Simulation summary

SevenNet-0 (machine-learned potential) run on Y2ZnSi (P4/mmm, #123) finished: elastic tensor component C44 = 24.23 GPa, Hill-averaged Poisson ratio = 0.379, polycrystalline longitudinal sound velocity = 4.259 km/s, transverse sound velocity v_t of the polycrystalline aggregate = 1.879 km/s, θ_D^el = 225.5 K
PET-OMat-S (machine-learned potential) run on V2CSb (P63/mmc) finished: elastic tensor component C44 = 61.56 GPa, Hill-averaged Poisson ratio = 0.319, polycrystalline longitudinal sound velocity = 5.630 km/s, transverse sound velocity v_t of the polycrystalline aggregate = 2.902 km/s, θ_D^el = 405.0 K
PET-OMat-S (machine-learned potential) run on Mn2Fe2PtNi3 (I4mm, #107) finished: elastic tensor component C44 = 102.6 GPa, Hill-averaged Poisson ratio = 0.292, polycrystalline longitudinal sound velocity = 4.788 km/s, transverse sound velocity v_t of the polycrystalline aggregate = 2.596 km/s, θ_D^el = 372.4 K
PET-MAD-S 1.6 (machine-learned potential) run on Cd2Hg2Se3Te (P3m1, #156) finished: elastic tensor component C44 = 9.09 GPa, Hill-averaged Poisson ratio = 0.372, polycrystalline longitudinal sound velocity = 3.014 km/s, transverse sound velocity v_t of the polycrystalline aggregate = 1.363 km/s, θ_D^el = 145.9 K
r2SCAN run on Ca4CdPb2 (R-3m, #166) finished: elastic tensor component C44 = 23.62 GPa, Hill-averaged Poisson ratio = 0.204, polycrystalline longitudinal sound velocity = 3.594 km/s, transverse sound velocity v_t of the polycrystalline aggregate = 2.191 km/s, θ_D^el = 226.4 K
PET-MAD-S 1.6 (machine-learned potential) run on Pt3AuAs8 (R-3, #148) finished: elastic tensor component C44 = 78.83 GPa, Hill-averaged Poisson ratio = 0.253, polycrystalline longitudinal sound velocity = 4.550 km/s, transverse sound velocity v_t of the polycrystalline aggregate = 2.617 km/s, θ_D^el = 325.9 K
SevenNet-0 (machine-learned potential) run on PtAgCu6 (P4/mmm, #123) finished: elastic tensor component C44 = 61.41 GPa, Hill-averaged Poisson ratio = 0.358, polycrystalline longitudinal sound velocity = 4.211 km/s, transverse sound velocity v_t of the polycrystalline aggregate = 1.979 km/s, θ_D^el = 281.2 K
GFN1-xTB (tight binding) run on MoCo3Si4 (R3, #146) finished: elastic tensor component C44 = 22.95 GPa, Hill-averaged Poisson ratio = 0.425, polycrystalline longitudinal sound velocity = 5.287 km/s, transverse sound velocity v_t of the polycrystalline aggregate = 1.905 km/s, θ_D^el = 273.7 K
PET-MAD-S 1.6+D3(BJ) (machine-learned potential) run on NaBaTeF (P4/nmm, #129) finished: elastic tensor component C44 = 22.83 GPa, Hill-averaged Poisson ratio = 0.266, polycrystalline longitudinal sound velocity = 3.508 km/s, transverse sound velocity v_t of the polycrystalline aggregate = 1.980 km/s, θ_D^el = 218.8 K
MACE-MPA-0 (machine-learned potential) run on NpCuAsO (P4/nmm, #129) finished: elastic tensor component C44 = 52.59 GPa, Hill-averaged Poisson ratio = 0.296, polycrystalline longitudinal sound velocity = 3.896 km/s, transverse sound velocity v_t of the polycrystalline aggregate = 2.097 km/s, θ_D^el = 277.8 K
PET-OMat-S (machine-learned potential) run on Ga4AlN2P3 (R3m, #160) finished: elastic tensor component C44 = 49.48 GPa, Hill-averaged Poisson ratio = 0.263, Vickers hardness H_V from an empirical formula = 8.183 GPa, polycrystalline longitudinal sound velocity = 6.313 km/s, transverse sound velocity v_t of the polycrystalline aggregate = 3.583 km/s, θ_D^el = 463.2 K
PET-OMat-S (machine-learned potential) run on LaCu4Sn2 (I4/mcm, #140) finished: elastic tensor component C44 = 32.21 GPa, Hill-averaged Poisson ratio = 0.307, polycrystalline longitudinal sound velocity = 4.123 km/s, transverse sound velocity v_t of the polycrystalline aggregate = 2.177 km/s, θ_D^el = 273.8 K
PET-OMat-S (machine-learned potential) run on SrAgTeCl (P4/nmm, #129) finished: elastic tensor component C44 = 5.06 GPa, Hill-averaged Poisson ratio = 0.371
PET-OMat-S (machine-learned potential) run on Nb5Mn4Rh (P4/mmm, #123) finished: elastic tensor component C44 = 53.59 GPa, Hill-averaged Poisson ratio = 0.356, polycrystalline longitudinal sound velocity = 5.758 km/s, transverse sound velocity v_t of the polycrystalline aggregate = 2.720 km/s, θ_D^el = 370.9 K
PET-OMAD-S+D3(BJ) (machine-learned potential) run on Ga2In4As3Sb3 (P3m1, #156) finished: elastic tensor component C44 = 19.37 GPa, Hill-averaged Poisson ratio = 0.319, Vickers hardness H_V from an empirical formula = 3.169 GPa, polycrystalline longitudinal sound velocity = 3.696 km/s, transverse sound velocity v_t of the polycrystalline aggregate = 1.907 km/s, θ_D^el = 208.1 K
PET-MAD-S 1.6 (machine-learned potential) run on SnPb4SeTe4 (I4/mmm, #139) finished: elastic tensor component C44 = 10.50 GPa, Hill-averaged Poisson ratio = 0.278, polycrystalline longitudinal sound velocity = 2.991 km/s, transverse sound velocity v_t of the polycrystalline aggregate = 1.658 km/s, θ_D^el = 170.2 K
MACE-MPA-0 (machine-learned potential) run on MgCo2Sn (P4/mmm, #123) finished: elastic tensor component C44 = 80.96 GPa, Hill-averaged Poisson ratio = 0.263, polycrystalline longitudinal sound velocity = 5.050 km/s, transverse sound velocity v_t of the polycrystalline aggregate = 2.864 km/s, θ_D^el = 391.6 K
MACE-MPA-0 (machine-learned potential) run on Ba3CaTi4O10 (I4/mmm), on the lattice of Ba3EuTi4O10 finished: elastic tensor component C44 = 45.11 GPa, Hill-averaged Poisson ratio = 0.307, polycrystalline longitudinal sound velocity = 5.934 km/s, transverse sound velocity v_t of the polycrystalline aggregate = 3.134 km/s, θ_D^el = 425.2 K
MACE-MPA-0 (machine-learned potential) run on La5SbBi4 (I4/m) finished: elastic tensor component C44 = 22.48 GPa, Hill-averaged Poisson ratio = 0.237, polycrystalline longitudinal sound velocity = 3.472 km/s, transverse sound velocity v_t of the polycrystalline aggregate = 2.039 km/s, θ_D^el = 202.2 K
SevenNet-l3i5+D3(BJ) (machine-learned potential) run on LiO2Br (P42/ncm, #138), on the lattice of LiO2Cl finished: elastic tensor component C44 = 12.65 GPa, Hill-averaged Poisson ratio = 0.380
PET-OMat-S (machine-learned potential) run on Hf3Ni3Ge2Si (P-62m, #189) finished: elastic tensor component C44 = 107.6 GPa, Hill-averaged Poisson ratio = 0.314, polycrystalline longitudinal sound velocity = 4.771 km/s, transverse sound velocity v_t of the polycrystalline aggregate = 2.485 km/s, θ_D^el = 334.5 K
PET-OMat-S (machine-learned potential) run on Er2SbSe (R-3m, #166) finished: elastic tensor component C44 = 54.80 GPa, Hill-averaged Poisson ratio = 0.279, polycrystalline longitudinal sound velocity = 3.618 km/s, transverse sound velocity v_t of the polycrystalline aggregate = 2.002 km/s, θ_D^el = 223.7 K
SevenNet-0 (machine-learned potential) run on YInCO (R-3m, #166) finished: elastic tensor component C44 = 25.51 GPa, Hill-averaged Poisson ratio = 0.330, polycrystalline longitudinal sound velocity = 5.452 km/s, transverse sound velocity v_t of the polycrystalline aggregate = 2.748 km/s, θ_D^el = 364.0 K
r2SCAN run on CoSnF6 (R-3, #148) finished: elastic tensor component C44 = 46.24 GPa, maximum spin magnetic moment on a single atom = 2.776 μ_B, Hill-averaged Poisson ratio = 0.144, polycrystalline longitudinal sound velocity = 3.775 km/s, transverse sound velocity v_t of the polycrystalline aggregate = 2.434 km/s, θ_D^el = 336.8 K
MACE-MPA-0 (machine-learned potential) run on Ti2MnPt2CuSn2 (P-4m2) finished: elastic tensor component C44 = 39.23 GPa, Hill-averaged Poisson ratio = 0.363, polycrystalline longitudinal sound velocity = 4.110 km/s, transverse sound velocity v_t of the polycrystalline aggregate = 1.904 km/s, θ_D^el = 252.8 K
SevenNet-0 (machine-learned potential) run on Cs2NaP (P63/mmc) finished: elastic tensor component C44 = 10.09 GPa, Hill-averaged Poisson ratio = 0.310, polycrystalline longitudinal sound velocity = 2.732 km/s, transverse sound velocity v_t of the polycrystalline aggregate = 1.432 km/s, θ_D^el = 141.9 K
PET-MAD-S 1.6 (machine-learned potential) run on GaBSi4As2 (I-4) finished: elastic tensor component C44 = 73.38 GPa, Hill-averaged Poisson ratio = 0.229, Vickers hardness H_V from an empirical formula = 8.831 GPa, polycrystalline longitudinal sound velocity = 6.619 km/s, transverse sound velocity v_t of the polycrystalline aggregate = 3.926 km/s, θ_D^el = 487.3 K
rVV10 run on kawazulite (Bi2SeTe2) finished: elastic tensor component C44 = 22.67 GPa, Hill-averaged Poisson ratio = 0.262
SevenNet-0 (machine-learned potential) run on TaPd6Bi (P4/mmm, #123) finished: elastic tensor component C44 = 28.52 GPa, Hill-averaged Poisson ratio = 0.391, polycrystalline longitudinal sound velocity = 3.729 km/s, transverse sound velocity v_t of the polycrystalline aggregate = 1.580 km/s, θ_D^el = 206.9 K
SevenNet-l3i5 (machine-learned potential) run on Hf5MoIr4 (P4/mmm, #123) finished: elastic tensor component C44 = 18.15 GPa, Hill-averaged Poisson ratio = 0.464
PBEsol run on Pt7Ni (Fm-3m, #225) finished: elastic tensor component C44 = 102.4 GPa, maximum spin magnetic moment on a single atom = 0.904 μ_B, Hill-averaged Poisson ratio = 0.360, polycrystalline longitudinal sound velocity = 4.401 km/s, transverse sound velocity v_t of the polycrystalline aggregate = 2.059 km/s, θ_D^el = 282.7 K
MACE-MPA-0 (machine-learned potential) run on Mg2SiS4 (P-3m1, #164) finished: elastic tensor component C44 = 24.91 GPa, Hill-averaged Poisson ratio = 0.315, polycrystalline longitudinal sound velocity = 5.882 km/s, transverse sound velocity v_t of the polycrystalline aggregate = 3.057 km/s, θ_D^el = 372.8 K